Calculated properties

| Formula | System | Method | Remark | Fermi contact hyperfine constant of ⁷⁵As [MHz] | ⁷⁵As anisotropic hyperfine constant b (A∥ = a + 2b) [MHz] |
|---|---|---|---|---|---|
| GaAs | Si–vacancy complex (Si_Ga–v_Ga), charge -1, spin 1/2, about C1 symmetry, nucleus: As with 4 Ga at 2.45 to 2.47 Å, 4.09 Å from the atom with the most spin | r2SCAN on HSE06 geometries | the isotropic part lacks core polarization; in a test radical the isotropic part was over 25% off the all-electron value | 21.0 | 14.0 |